Calculated properties

## BN (F-43m), recoiling B atom, bonded to 4 N, 184-atom cell at 0 K, kicked along [0.27 -0.77 1], 48° from pointing at a bonded neighbour, on a line that passes 0.6 Å from the B atom 2.5 Å ahead, one trajectory after a recoil of 117 eV
r2SCAN molecular dynamics results
final number of boron vacancies (V_B): 1
final number of nitrogen vacancies (V_N): 0.00
number of displaced atoms remaining (interstitial, off-site or antisite): 1
number of atoms relocated to another lattice site of their own species: 2
final PKA displacement: 6.6 Å